Q: What does r2SCAN+rVV10 give for Zn3Sn3P4 in P-1?
A: The heat of formation is -0.18 eV per atom.

Q: What does DFT (r2SCAN) give for SnFe2Ge in P-3m1, trigonal?
A: The heat of formation is 0.02 eV per atom.